crystal, space group, method, remark, formation energy referenced to the Cm phases of Sn2BiSbSe5 and Sn2BiSbS5 [meV per atom]
Sn2BiSbSe4S, Cm, r²SCAN-L, doubtful: it includes the strain energy of another functional's geometry, 10.31
Sn2BiSbSeS4, "Cm, No. 8", DFT (PBEsol), -, 0.203